1. Ag2CaSe2 (P-3m1, trigonal): DFT (LDA) bulk modulus 69 GPa
2. Co2LaN2Sr (P-4m2, tetragonal): DFT-PBEsol bulk modulus 127 GPa
3. Y2Se2Te (Immm): DFT (LDA) bulk modulus 44 GPa
4. Se3SnSr2 (P-3m1, trigonal): DFT-PBEsol bulk modulus 48 GPa